According to r2SCAN+rVV10, a perovskite cell of 8 CaTiO3 units with 3 of its titanium atoms replaced by tin (space group P1, single quasi-random configuration, relaxed stress-free cell) (remark: not checked against measurements) has an ECoN(Sn) of 6, a max. Sn displacement from ideal site of 0.01 Å, a mean distance between titanium and its coordinating neighbours of 1.958 Å, a shortest Ti–X bond (X = any bonded atom) of 1.881 Å, an ECoN(Ti) of 5.8 and a max. Ti displacement from ideal site of 0.09 Å.

According to PBEsol ΔSCF on r2SCAN+rVV10 geometries, a surface Al atom (bonded to 6 Al, and to Cl and Zr of the adsorbate; 0.3 Å above the adsorbate-free surface's top heavy atom; one of 2 alike) beside intact adsorbed ZrCl4 on Al(111) (clean surface) (surface concentration Γ = 0.91 nm⁻²) (remark: its lab check passed, but had no case like this) has an Al 2p3/2 core-level binding energy (CLBE, Fermi-level reference, aligned to one measured peak) of 73.13 eV and an Al 2p3/2 binding energy shift relative to the substrate peak of 0.48 eV.

At the HISS level, Os incorporated on the Ga sublattice (Os_Ga) in indium gallium zinc oxide [#10] (ordered cations, spin moment of 2 μB in the +1 charge state and 3 μB in the 0 charge state) shows a ΔQ (+1/0) of 2.60 amu^½ Å and a maximum atomic displacement between charge states +1 and 0 of 0.21 Å.

According to scalar-relativistic MP2, a free pair of neutral rhodium and palladium atoms (energies in the center-of-mass system, collision at zero impact parameter, lowest state found) (remark: not checked against measurements; less sure, as one determinant describes the pair poorly) has a distance of closest approach r0 at E = 1 eV of 1.852 Å, a distance of closest approach r0 at E = 3 eV of 1.757 Å, a distance of closest approach r0 at E = 10 eV of 1.591 Å and a distance of closest approach r0 at E = 3000 eV of 0.4982 Å.

According to HSE06 on r2SCAN+rVV10 geometries, Ta_Hf at the 180° domain wall on (100) in polar orthorhombic Hf0.5Zr0.5O2 (space group Pca2_1) (with the tetragonal pattern reversed and the polar layers in register, cations ordered in planes that alternate along c, charge +1, defect at (0, 0, 0) of the non-polar parent's cell, one defect per 51 Å² of wall, wall moving with oxygen crossing the cation plane) (remark: not checked against measurements) has a DW migration barrier, defect-free, same wall area of 0.106 eV.

According to r2SCAN+rVV10, monoclinic (P21/c) HfO2 with Ga on 9.38% of the cation sites and P on 9.38% of the cation sites (stress-free, one quasi-random Hf26Ga3P3O64 cell) has an ECN of O of 2.8 and an average bond length lav of O of 1.988 Å.

According to GGA-PBEsol, monoclinic (P21/c) Hf0.5Zr0.5O2 with Ce on 6.25% of the cation sites (stress-free, one quasi-random Hf15Zr15Ce2O64 cell) has a ⟨ε^S⟩, static relative permittivity of 20.3, a smallest eigenvalue of the static εr tensor at zero strain change of 16.9, an intermediate principal low-frequency dielectric constant at constant strain, ionic plus electronic of 20.9 and a largest principal static dielectric constant at fixed strain of 23.1.

At the PBEsol on rescaled r2SCAN geometries level, a free-standing 0.49 nm diameter [110] nanowire of copper dialuminide [#140] (11 atoms per unit cell, composition Al7Cu4, T = 300 K, transport along the wire axis) (remark: not checked against measurements; partly reconstructed from the ideal cut) shows a ballistic conductance of 2.27 G₀, a conductance per unit cross-section in the ballistic limit of 0.941 ×10¹⁵ S/m², a per-area ballistic conductance ratio (G/A)/(G/A)_bulk of 1.05 and a σ/σ_bulk in the constant relaxation time approximation with τ = τ_bulk of 0.654.

According to r2SCAN ΔSCF on r2SCAN+rVV10 geometries, a surface Si atom (bonded to 2 Si and 4 Ti, and to 2 Si of the adsorbate; 0.1 Å above the adsorbate-free surface's top heavy atom) beside intact adsorbed Si2H6 on bare C54-TiSi2(001) (coverage 0.64 per nm²) (remark: its lab check passed, but had no case like this; the thin slab distorts; the surface is metastable, as it has a lower form; partly dissociated, with a bond stretched by over 18%; at best metastable, as a reacted form is lower) has a Si 2p3/2 core-level binding energy (CLBE, Fermi-level reference, aligned to one measured peak) of 99.53 eV, a Si 2p3/2 binding energy shift relative to the substrate peak of 0.55 eV, a Si 2p3/2 CLS in the initial-state approximation, relative to the substrate peak of 0.48 eV and a Si 2p3/2 XPS shift due to final-state effects, measured from the substrate's own peak of 0.07 eV.

According to r2SCAN+rVV10, single Ta atom on Se-deficient freestanding monolayer 1H-WSe2, one Se atom removed from the top surface (at its adsorption site for approach from above) has a Bader charge on the Ta atom of 0.79 e, a Hirshfeld spin moment of Ta of 0.67 μ_B, a total spin moment M_tot of 1 μ_B, a d_min(Ta–W) of 2.58 Å and a d_min(Ta–Se) of 2.88 Å.

According to r²SCAN, a substitutional Mn atom (Mn_W) in wolfram (remark: the same calculation in PBEsol missed its lab check) has a relaxation volume of -2.2 Å^3, a strain derivative of the formation energy under tensile biaxial strain in the (110) plane of 52 meV/% and a dE_f/dε (uniaxial stress ∥ [100], tensile ε > 0) of 21 meV/%.

At the DD-r2SCAN level, Os incorporated on the Si sublattice (Os_Si) in α-quartz silicon(IV) oxide (lowest-energy structure taken separately for each charge) (remark: the supercell may bias an open shell's anisotropy; not checked against measurements) shows a slope of defect formation energy vs. (001) biaxial tensile strain, charge state +1, Fermi level at VBM of 19 meV/%, a strain derivative of the defect formation energy for uniaxial stress along [100] (tensile strain positive), charge state +1, EF at the VBM, minimum over defect orientations of -3 meV/% and a max. dE_f/dε over orientations (uniaxial stress ∥ [100], tensile ε > 0, q = +1, EF = E_VBM) of 13 meV/%.

At the r2SCAN + Boltzmann transport with a constant mean free path level, S2SnTa [#194] (r2SCAN-relaxed structure) (remark: this method missed its lab check; may not be converged; the bands' parts of the mean Hall coefficient nearly cancel, so unequal scattering could change even its sign; so anisotropic that a polycrystal's value can lie far from the mean) shows an apparent carrier concentration from the magnitude of the mean Hall coefficient at 295 K of 1.89 ×10²² cm⁻³ and a Hall mobility μH at 295 K per nanometer of mean free path of 1.36 cm²/Vs.

According to rev-vdW-DF2, substitutional N on one Al site 2.9 Å below the Al-terminated NiAl(100) surface (N shifts off the site during geometry optimization) (remark: this method missed its lab check on pure metals; the clean slab may be magnetic; run without spin, though it may be magnetic; a host atom moved far off its site; metastable, as a structure with a displaced host atom lies lower) has a N-on-Al defect formation energy E_f (chemical potentials: gas-phase NH3 − 3/2 H2 for N, elemental solid for Al) of 2.88 eV.

According to LC-ωPBE-D3(BJ)/SMD//B3LYP-D4, the aqueous cleavage of the Si-As bond of Si(OH)3-AsH2 (a cluster model of arsenic-doped silicon) by OH⁻ (3 further explicit waters, etchant at 1 mol/L, associative path) (remark: this method missed its lab check; the change with temperature is unreliable) has a decadic logarithm of the Eyring–Polanyi rate per bond in s⁻¹ at 80 °C with etchant at 1 mol dm⁻³ of 4.0.

At the optB88-vdW//rev-vdW-DF2 level, N(CH3)2(ads) on RuSi(110) (CsCl structure type), mixed Ru–Si termination (supercell area of 0.97 nm²) (remark: not checked against measurements; the surface itself rearranges; a forced packing, past saturation) shows an average formation energy ΔE_form per adsorbed species at 7.2 adsorbates/nm², with gaseous CH4, NH3 and H2 as references of 2.65 eV.